Calculated properties

* Mg5Si3 [I4/mcm]: AM05 D(E) averaged from about 0.4 eV below to about 0.4 eV above E_F 0.350 states/eV per atom
* La2RuZn3 [R-3m], Zn(La)^0, 24-atom cell: r²SCAN D(E) averaged from about 0.4 eV below to about 0.4 eV above E_F 0.628 states/eV per atom
* HfCuZn4 [Cmmm]: GAM D(E) averaged from about 0.4 eV below to about 0.4 eV above E_F 0.368 states/eV per atom
* HfPtPd2 [I4/mmm], (100) surface, 4.0 Å film: r2SCAN+D3(BJ) surface energy σ 2.45 J m⁻²
* BaCo2N2, (101) slab, about 8 Å thick (on the ordered crystal's own axes), with Zn for the outermost Co: BEEF-vdW electron work function 3.68 eV
* Y2ScGa2 [P4/mbm], Lu substituting for Y, 1 in 12: GGA-PBEsol a 7.383 angstrom, cell length c 4.204 angstrom, average distance from the dopant site to its 6 nearest neighbors 3.017 angstrom, change in average atomic volume -0.481 %
* Na3HgF6 [R3], In(Hg), 1 in 4: r²SCAN substitution energy -6.78 eV
* A15 Nb3Al [Pm-3n], Cd(Al), 25% Cd: HSE12s D(E) averaged from about 0.4 eV below to about 0.4 eV above E_F 1.007 states/eV per atom